DFT results

DFT-r2SCAN predicts that the Moᵢ defect in Ta₅N₆ in P6₃/mcm, #193 (remark: not checked against measurements; the ideal crystal is unstable in this method) has a heat of solution of Mo from bulk molybdenum of 2.66 eV.
DFT-r2SCAN gives interstitial H paired with interstitial O in RuAl (ruthenium monoaluminide) in Pm3̄m, #221 (CsCl-type structure, 108-site supercell) (remark: not checked against measurements) an Eb of the most stable configuration found (Eb > 0 for attraction) of 0.024 eV.